Simulation summary

Task: estimate the OFR2 result for tetragonal PdMn (P4/mmm, no. 123) (under 3 GPa pressure) (remark: not the ground state).
Answer: total magnetic moment per atom 2.2 Bohr magnetons per atom